Computed values

Q: What does r2SCAN give for KNaNdNbO5(101) in P4/nmm, no. 129 (Na-terminated, with 2 O beneath)?
A: The surface energy γ is 0.66 J/m2.

Task: estimate the r2SCAN with HSE06 band edges result for P vacancy in Ga8As7P in F-43m (in the growth that favours it most).
Answer: defect formation energy E^f for a mid-gap Fermi level 2.75 eV